Calculated properties

AlGa₂N₃ [P3m1] by LDA -> volume 10.8 Å³ per atom
WMo [Cmmm], +1% biaxial strain in the (001) plane by PBEsol -> volume 15.6 Å³ per atom
InNi₄Ag [P-6m2] by PBEsol -> volume 13.0 Å³ per atom
indium monofluoride [Fm-3m] by rVV10 -> volume 21.1 Å³ per atom
InScBN₃ [P3m1] by LAK -> volume 10.1 Å³ per atom
ordered Sn₀.₅Si₀.₅O₂ [Cmmm], at 4 GPa by PBE -> volume 10.0 Å³ per atom
AlGaIn₂N₄ [Pc], +1.6% biaxial strain in the (001) plane by PBE -> volume 13.9 Å³ per atom
NiCrTe₂ [P-3m1] by SevenNet-l3i5 (machine-learned potential) -> volume 20.4 Å³ per atom